Simulation summary

We ran PBEsol ΔSCF on r2SCAN+rVV10 geometries on a surface C atom (bonded to 3 H, and to O of the adsorbate; 1.2 Å below the adsorbate-free surface's top heavy atom) beside reacted atomic O (turned into CH3O (with CH3 from the slab, on Si)) on amorphous SiO2 surface with Si-CH3 species at an areal density of 4.1 nm⁻² (adsorbed at an areal density of 0.69/nm²) (remark: its lab check passed, but had no case like this; one small patch, and a learned potential made the glass; other products may be lower) and found that its C 1s BE (vs. E_vac of the adsorbate-free surface, one-point calibration to experiment) is 291.34 eV.